First-principles data

Formula, Space group, Method, Result
Sc3Fe2Si4, #12, r2SCAN, density of states at the Fermi energy 0.41 per eV per atom
Tl3PaPu3Se8, R-3m, r2SCAN+rVV10, magnetic moment per atom 0.0 μ_B/atom
ZrRu4Zn2Ge, #123, r2SCAN, density of states at the Fermi energy 0.71 per eV per atom
La2YAs2, P4/mbm, r2SCAN+rVV10, C11 113 GPa; C12 56.3 GPa; C13 42.2 GPa; C33 120 GPa; C44 45.1 GPa; C66 38.6 GPa
TiNb3Ga4, #31, r2SCAN, density of states at the Fermi energy 0.40 per eV per atom
In2Sn2S5, #12, r2SCAN+rVV10, electron band mass 0.34 mₑ
Sr2GaVO6, #225, r2SCAN, shortest V–O distance 1.88 Å; shortest Ga–O distance 1.97 Å; shortest Sr–O distance 2.72 Å
LiCaRhH6, #216, HSE06, calculated energy gap 4.1 eV
Tl2HgNpBr8, P2/m, r2SCAN+U, mean Bader effective charge Q_B of Tl 0.74 e; mean Bader effective charge Q_B of Hg 0.73 e; mean Bader effective charge Q_B of Np 2.18 e; mean Bader effective charge Q_B of Br -0.55 e
Sc5Mn2C7, Cmmm, r2SCAN, average Bader volume of Sc 10.0 Å³; average Bader volume of Mn 11.8 Å³; average Bader volume of C 13.1 Å³
RbSrAs, #129, HSE06, calculated energy gap 1.5 eV
C11H13BrO2Se, #9, r2SCAN+rVV10, shortest C–H distance 1.08 Å; shortest C–O distance 1.36 Å; shortest C–C distance 1.39 Å; shortest C–Se distance 1.91 Å; shortest C–Br distance 2.00 Å
TaPt2Se3, P21/m, r2SCAN+rVV10, "resistivity × MFP, worst axis 142 ×10⁻¹⁶ Ω m²"
Eu(OH)3, P63/m, r2SCAN, shortest O–H distance 0.96 Å; shortest Eu–O distance 2.47 Å
Y6MgAl3, #11, r2SCAN, density of states at the Fermi energy 0.80 per eV per atom
Rb3TeS2, P-62m, r2SCAN+rVV10 shifted to the HSE06 gap, "n_o(589 nm) 1.83; n (E ∥ c, λ = 589 nm) 2.59"
Sr2HgSbP, Cmc21, r2SCAN+rVV10, electron band mass 0.13 mₑ
TlBS2, #166, r2SCAN, rigidity modulus 11.7 GPa; E-modulus 29.7 GPa; ν 0.27; density 5.42 g/cc; K 21.4 GPa; universal anisotropy index (5G_V/G_R + K_V/K_R − 6) 3.7
Sr2CuRh3O8, #8, HSE06, magnitude of the largest Cu magnetic moment within atomic spheres 0.67 Bohr magnetons; magnitude of the largest Rh magnetic moment within atomic spheres 0.48 Bohr magnetons; magnitude of the largest O magnetic moment within atomic spheres 0.11 Bohr magnetons
UIr2, #227, r2SCAN, real part of the dielectric function at 633 nm -0.86; absorptive part ε_2 of the complex permittivity for 633 nm light 36
YbZrSi2O7, #5, r2SCAN, distance to the convex hull 12 meV per atom; cohesive energy 6.67 eV atom⁻¹; density 5.22 g/cc; heat of formation with spin-orbit effects included -3.310 eV atom⁻¹
Rh3Cu5, R-3m, r2SCAN, Rh 4d partial density of states at the Fermi level per eV per Rh atom 1.64; Cu 3d partial density of states at the Fermi level per eV per Cu atom 0.23
C8H7N3O3S, #2, r2SCAN+rVV10 shifted to the HSE06 gap, direct absorption edge (α = 1 μm⁻¹) 3.43 eV; calculated absorption onset relative to the band gap 0.43 eV; direct absorption edge (α = 10 μm⁻¹) 3.44 eV; direct absorption coefficient at 589 nm 0.00 per μm; theoretical maximum power conversion efficiency of a 0.5 μm thick solar cell from direct absorption 1.3 %
Sr2Au4Ge3As, P-4m2, r2SCAN, As 4s electron count per atom (filled states) 1.9; centroid of the occupied As 4s PDOS (E_F = 0) -11.01 eV; As 4p electron count per atom (filled states) 3.8; centroid of the occupied As 4p PDOS (E_F = 0) -3.63 eV